DFT results

dication [Pd(NH3)3(H2O)]²⁺ in water, square planar, S = 0 / B3LYP-D4/C-PCM with 12 explicit outer waters / mean Pd–N(ammine) distance 2.052 Å / mean Pd–O(H2O) bond length 2.062 Å / number of solute–H···OH₂ hydrogen bonds to the outer waters 6 / no. of H-bonds accepted from outer H₂O 1